[r²SCAN] rhombohedral O3PtSr (#148), (11-20) surface, 8.3 Å thick film: nearest-neighbor distance averaged over all atoms = 2.064 Å, film thickness t from the outermost nuclear positions = 7.468 Å, shortest interatomic distance = 1.869 Å
[r²SCAN] CaMgCu (P4/nmm), (100) surface, 4.2 Å film: nearest-neighbor distance averaged over all atoms = 2.721 Å, film thickness t from the outermost nuclear positions = 2.580 Å, shortest interatomic distance = 2.641 Å
[r²SCAN] hexagonal AgAlY (#189), (10-10) surface, 6.2 Å thick film: nearest-neighbor distance averaged over all atoms = 2.769 Å, film thickness t from the outermost nuclear positions = 4.879 Å, shortest interatomic distance = 2.704 Å
[HSE06] ZrS2 (P21/m), (100) surface, 14.4 Å film: nearest-neighbor distance averaged over all atoms = 2.549 Å, film thickness t from the outermost nuclear positions = 12.46 Å, shortest interatomic distance = 2.481 Å
[r²SCAN] hexagonal AlCCrTi (#187), (11-20) surface, 5.8 Å thick film: nearest-neighbor distance averaged over all atoms = 2.113 Å, film thickness t from the outermost nuclear positions = 4.597 Å, shortest interatomic distance = 1.893 Å
[HSE06] orthorhombic CdMgS2 (#59), (010) surface, 10.6 Å thick film: nearest-neighbor distance averaged over all atoms = 2.600 Å, film thickness t from the outermost nuclear positions = 8.173 Å, shortest interatomic distance = 2.498 Å
[HSE06] trigonal F6Na2Th (#162), (11-20) surface, 11.3 Å thick film: nearest-neighbor distance averaged over all atoms = 2.209 Å, film thickness t from the outermost nuclear positions = 9.248 Å, shortest interatomic distance = 2.129 Å
[PBEsol] orthorhombic Fe2MnNi3 (#38), (010) surface, 3.4 Å thick film: nearest-neighbor distance averaged over all atoms = 2.384 Å, film thickness t from the outermost nuclear positions = 2.675 Å, shortest interatomic distance = 2.342 Å
[r²SCAN] SnHgS2 (P-3m1), (11-20) surface, 10.9 Å film: nearest-neighbor distance averaged over all atoms = 2.618 Å, film thickness t from the outermost nuclear positions = 9.779 Å, shortest interatomic distance = 2.358 Å
[r²SCAN] orthorhombic Ga6Ti5V (#71), (001) surface, 17.5 Å thick film: nearest-neighbor distance averaged over all atoms = 2.740 Å, film thickness t from the outermost nuclear positions = 15.71 Å, shortest interatomic distance = 2.688 Å
[r²SCAN] gamma-CuTi-type AgTi, (101) surface, 5.4 Å thick film: nearest-neighbor distance averaged over all atoms = 2.764 Å, film thickness t from the outermost nuclear positions = 5.308 Å, shortest interatomic distance = 2.693 Å
[r²SCAN] orthorhombic Au2CsRb (#38), (010) surface, 12.3 Å thick film: nearest-neighbor distance averaged over all atoms = 3.159 Å, film thickness t from the outermost nuclear positions = 9.940 Å, shortest interatomic distance = 2.792 Å
[HSE06] orthorhombic-I hafnium dioxide (#61), (010) surface, 5.0 Å thick film: nearest-neighbor distance averaged over all atoms = 1.990 Å, film thickness t from the outermost nuclear positions = 4.160 Å, shortest interatomic distance = 1.938 Å
[PBEsol] cubic CoMn2Zn (#216), (110) surface, 8.0 Å thick film (remark: doubtful): nearest-neighbor distance averaged over all atoms = 2.397 Å, film thickness t from the outermost nuclear positions = 7.291 Å, shortest interatomic distance = 2.357 Å
[r²SCAN] tetragonal Hf5MoRu4 (#123), (101) surface, 9.5 Å thick film: nearest-neighbor distance averaged over all atoms = 2.670 Å, film thickness t from the outermost nuclear positions = 8.628 Å, shortest interatomic distance = 2.563 Å
[r²SCAN] tetragonal CuFe2Hf3 (#123), (110) surface, 10.9 Å thick film: nearest-neighbor distance averaged over all atoms = 2.625 Å, film thickness t from the outermost nuclear positions = 8.948 Å, shortest interatomic distance = 2.474 Å